Simulation summary

- tin-doped β-Ga<sub>2</sub>O<sub>3</sub> (C2/m) at a doping level of 9.5×10²⁰ cm⁻³ (2.5% of the gallium sites), periodic array of neutral dopants, site beside 6 O, at the undoped r2SCAN lattice, no spin-orbit coupling: HSE06 on r²SCAN geometries (remark: this method missed its lab check) calculated change in the band gap (undoped host with as many electrons in jellium) -0.108 eV, rise of the absorption edge (undoped host with as many electrons in jellium) 0.978 eV, optical effective mass (undoped host with as many electrons in jellium) 0.404 m_e, unscreened plasma energy (undoped host with as many electrons in jellium) 1.80 eV
- WO(NH<sub>2</sub>)<sub>2</sub>⁺ → W(NH<sub>2</sub>)<sub>2</sub>⁺ + O (gas phase): ωB97M-V//ωB97X-D3(BJ) (remark: not checked against measurements) dissociation energy at 0 K 7.30 eV
- transition state for the gas-phase reaction of WCl<sub>5</sub> with B(OH)(OSiH<sub>3</sub>)<sub>2</sub> to give W(OB(OSiH<sub>3</sub>)<sub>2</sub>)Cl<sub>4</sub> and HCl, doublet path; second reactant: a molecular model of boron's hydroxyl; surface modeled: silica: ωB97X-D3(BJ) W-Cl distance (breaking bond) 2.60 Å, W-Cl Mayer bond order (breaking bond) 0.52, H-O distance (breaking bond) 1.33 Å, H-O Mayer bond order (breaking bond) 0.27, W-O distance (forming bond) 1.99 Å, W-O Mayer bond order (forming bond) 0.73
- bare Rh(111), butanethiol adsorbed, 0.99 nm² cell: transition-state theory on rev-vdW-DF2//r²SCAN+rVV10 (remark: this method missed its lab check on desorption; its electronic state is in doubt; r2SCAN+rVV10's magnetism here may be an artefact) Arrhenius activation energy of molecular desorption (250 °C) 1.58 eV, log10 of the rate constant of molecular desorption in s⁻¹ (150 °C) -0.8, log10 of the rate constant of molecular desorption in s⁻¹ (250 °C) 2.8, log10 of the rate constant of molecular desorption in s⁻¹ (350 °C) 5.2, log10 of the rate constant of molecular desorption in s⁻¹ (450 °C) 7.0
- gas-phase dissociative electron attachment e⁻ + Mg(NHMe)2 → Mg(NHMe)⁻ + NHMe: B2GP-PLYP-D3(BJ)//ωB97X-D3(BJ) (remark: not checked against measurements) thermochemical threshold energy at 0 K 2.15 eV
- bare Cu(111) surface, reaction [C4H9S]* + HfCl4 → Cl* + [C4H9S]HfCl3 at a full inhibitor layer of butanethiol (bound by BuSH → C4H9S* + ½ H2; 6.1 per nm²), less one molecule per cell,, 1.48 nm² cell: r²SCAN+rVV10 (remark: not checked against measurements; from a constrained structure, not a true saddle; the products lie above the transition state; the top may be a constrained point on the way into the layer) transition-state energy (relative to the separated reactants) 0.35 eV
- a-InGaO (In:Ga = 1:1), O atom (bonded to 2 In and 1 Ga; 3.95 Å from the defect) at an O vacancy holding one H (charge +1; as H on metal; the missing O was bonded to 4 In; nearest metals In at 2.2 Å, In at 2.3 Å, In at 2.4 Å, In at 2.5 Å and In at 3.7 Å): DFT (r2SCAN) (remark: such values missed their lab check; a learned potential made the glass) quadrupole coupling C_Q of ¹⁷O 5.52 MHz, field-gradient asymmetry η 0.46
- SiCl<sub>4</sub> adsorbed on amorphous Al<sub>2</sub>O<sub>3</sub> with 7.2 F per nm², coverage 0.90 per nm², intact: RPBE-D3//r²SCAN+rVV10 (remark: not checked against measurements; one small patch, and a learned potential made the glass; the surface is metastable, as it has a lower form) adsorption energy (negative if bound) -0.53 eV
- monoclinic ZrO<sub>2</sub> (P2<sub>1</sub>/c), N replacing O, charge +2, spin 1/2, on the O site with 3 Zr at a mean 2.09 Å, about C1 symmetry, nucleus: Zr with 7 O at 2.07 to 2.30 Å, 3.13 Å from the atom with the most spin: DD-PBE0 on HSE06 geometries (remark: the isotropic part lacks core polarization) axial ⁹¹Zr hyperfine coupling b (A∥ = a + 2b) -1.91 MHz
- charge-compensated Gd/Ga co-doped polar orthorhombic ZrO<sub>2</sub> (Pca2_1) with Gd on 6.25% and Ga on 6.25% of cation sites and vacancies on 3.12% of O sites, stress-free, one quasi-random Zr28Gd2Ga2O62 cell: r²SCAN+rVV10 (remark: not checked against measurements; uncertain, as one strain is very soft) Hill bulk modulus 169 GPa, Hill shear modulus 65 GPa
- third transition state in the aqueous cleavage of the Si-O bond of Si(OH)3-OSiH3 (a cluster model of SiO2) by water (helped by HF), 3 further explicit waters, etchant at 1 mol/L, associative path; at this point: H transfer: B3LYP-D4/C-PCM Si-O distance (bond to the leaving group) 1.874 Å, magnitude of the imaginary frequency 575 cm-1
- amorphous HfO<sub>2</sub> with 6.7 OH per 100 Å² of surface, dimethylbis(methylcyclopentadienyl)hafnium adsorbed on a full inhibitor layer of bis(dimethylamino)dimethylsilane (bound by SiMe2(NMe2)2 + H* → SiC4H12N* + C2H7N; 1.7 per nm²), less one molecule per cell,, 1.19 nm² cell: transition-state theory on HSE06-D3(BJ)//r²SCAN+rVV10 (remark: not checked against measurements; one patch of a glass that a learned potential made; with estimated vibrations) Arrhenius activation energy of molecular desorption (250 °C) 1.50 eV, log10 of the rate constant of molecular desorption in s⁻¹ (150 °C) 0.5, log10 of the rate constant of molecular desorption in s⁻¹ (250 °C) 3.9, log10 of the rate constant of molecular desorption in s⁻¹ (350 °C) 6.2
- InGaZnO<sub>4</sub> with an amorphous structure, O atom (neighbours Zn at 1.91 Å (which has 4 O), Zn at 2.06 Å (5 O), In at 2.15 Å (5 O), In at 2.35 Å (6 O); 1.79 Å from the defect) at an O vacancy (charge +2; the missing O was bonded to 1 In, 1 Ga and 1 Zn; nearest metals In at 2.1 Å, Ga at 2.3 Å, Zn at 2.4 Å, In at 3.0 Å and In at 3.4 Å), 1 eV broadening, energy scale calibrated to ZnO's measured peak: r²SCAN with a full core hole (remark: not checked against measurements; a learned potential made the glass) peak cross-section of the O K-edge absorption (1st of 3 peaks) 0.99 Mb, peak cross-section of the O K-edge absorption (2nd of 3 peaks) 0.79 Mb, peak cross-section of the O K-edge absorption (3rd of 3 peaks) 0.48 Mb
- HfCp2Me2 adsorbed on bare Mo(110), coverage 0.89 per nm², intact: vdW-DF2 (remark: partly dissociated, with a bond stretched by over 18%; at best metastable, as a reacted form is lower in r2SCAN+rVV10) shortest bond from adsorbate Hf to surface Mo 2.85 Å
- wurtzite ZnO alloyed with Na and Al at 16.7% and 16.7% of the cation sites, respectively, stress-free, one quasi-random Zn32Na8Al8O48 cell: r²SCAN+rVV10 effective coordination number of O 3.4, mean bond length of O 1.919 Å
- gas-phase exchange reaction of copper acetylacetonate, Cu(acac)2, with Zn(C<sub>2</sub>H<sub>5</sub>)<sub>2</sub> yielding Cu(C<sub>2</sub>H<sub>5</sub>)(acac) and Zn(C<sub>2</sub>H<sub>5</sub>)(acac), acac: acetylacetonate: ωB97M-V//ωB97X-D3(BJ) (remark: not checked against measurements; the saddle lies below the separated products) activation enthalpy at 298 K (from separated reactants, doublet path) -25.5 kJ/mol
- amorphous In-Ga oxide (In:Ga = 1:5), In atom (neighbours O at 2.08, 2.11, 2.11, 2.11 and 2.35 Å; nearest metal Ga at 3.17 Å; 2.85 Å from the defect) at an O vacancy holding two H (charge +1; as two H on metals; the missing O was bonded to 1 In and 3 Ga; nearest metals Ga at 2.1 Å, Ga at 2.3 Å, In at 2.3 Å, Ga at 2.9 Å and In at 3.6 Å): HSE06 on r²SCAN geometries (remark: a learned potential made the glass; the structure isn't a minimum in HSE06; this method's Ga and In couplings were 30 to 70% too small in two measured radicals; the isotropic part lacks core polarization; this form is never the stable one in HSE06) isotropic ¹¹⁵In hyperfine coupling -47.5 MHz, principal ¹¹⁵In hyperfine value (smallest in size) -46.5 MHz, principal ¹¹⁵In hyperfine value (middle in size) -47.0 MHz, principal ¹¹⁵In hyperfine value (largest in size) -49.0 MHz
- amorphous SiO2 with 4.1 OH per nm², reaction O-H* + AlMe3 → O-AlMe2* + CH4 (AlMe3 = trimethylaluminium), 1.45 nm² cell, gas at 10 Pa: transition-state theory on optB88-vdW//r²SCAN+rVV10 (remark: r2SCAN+rVV10 missed its lab check on sticking probabilities; one patch of a glass that a learned potential made; the slab has a lower form) Arrhenius activation energy of the reaction from the adsorbed state (250 °C) 0.06 eV, log10 of the rate constant of the reaction from the adsorbed state in s⁻¹ (250 °C) 12.4, log10 of the reverse rate constant in s⁻¹ (250 °C) -6.1, log10 of the reaction probability per collision (250 °C) 0.0
- Ru (P63/mmc), cleavage through a sheet of Ca on Ru sites in the (0001) plane, 3.95 Ca per nm² or 1 per 4 primitive cells of the plane, neutral cell, cut between atomic planes 2.13 Å apart: DFT (r2SCAN) rigid separation energy (at a rigid opening of 0.25 Å) 0.364 J/m², rigid separation energy (at a rigid opening of 0.45 Å) 0.932 J/m², rigid separation energy (at a rigid opening of 0.58 Å) 1.340 J/m², rigid separation energy (at a rigid opening of 0.65 Å) 1.561 J/m², rigid separation energy (at a rigid opening of 0.9 Å) 2.314 J/m², rigid separation energy (at a rigid opening of 1.4 Å) 3.490 J/m²
- gaseous RuOCl, name: chlorooxoruthenium: ωB97X-D3(BJ) (remark: a ground state's spin is unsure) Hirshfeld charge on the Ru atom 0.57 e, Hirshfeld charge on the O atom -0.31 e, Hirshfeld charge on the Cl atom -0.26 e, Hirshfeld spin population on the Ru atom 2.39, Hirshfeld spin population on the O atom 0.52, Hirshfeld spin population on the Cl atom 0.09
- the gas-phase protolysis PtCl2(CO)2 + CH3CH(CH3)OH → Pt(CH3CH(CH3)O)Cl(CO)2 + HCl: PW6B95-D3(BJ)//ωB97X-D3(BJ) (remark: the same calculation in ωB97M-V missed its lab check on transition metals' reaction enthalpies) reaction enthalpy at 298 K 73.1 kJ/mol
- substitutional Ta at the Co site 0.2 Å below the Al/Co-terminated CoAl(110) surface: r²SCAN+rVV10 on rescaled rev-vdW-DF2 geometries (remark: the same calculation in rev-vdW-DF2 missed its lab check on pure metals; the slab may have a lower magnetic state) substitution energy (Ta taken from solid Ta, Co returned to ferromagnetic solid Co) 1.45 eV
- an O vacancy with added NH near the interface of amorphous SiO2 on amorphous InGaZnO4, 3.3 Å into the amorphous InGaZnO4 from interface 1: hybrid DFT (HSE06) (remark: one site in one model; includes a wider rearrangement of the stack; a lower structure may be missing; the passivant doesn't stay bonded at the defect; an unsure charge correction; not checked against measurements) passivation reaction energy (negative if exothermic) exchanging atoms with N2 molecules and H2 molecules (Fermi level at mid-gap of amorphous InGaZnO4) 1.45 eV, passivation reaction energy (negative if exothermic) from NH3, releasing H2 (Fermi level at mid-gap of amorphous InGaZnO4) 2.56 eV
- initially bare (110)-oriented rutile SnO<sub>2</sub> after a surface uptake of 3.1 × 10¹⁴ HCl/cm², reaction HCl(g) → HCl(surface, split or whole), 1.29 nm² cell: RPBE//r²SCAN+rVV10 (remark: not checked against measurements; sensitive to the slab's thickness) mean reaction energy (from zero up to this coverage) -1.40 eV, mean reaction energy (from 2.3 per nm² up to this coverage) -1.01 eV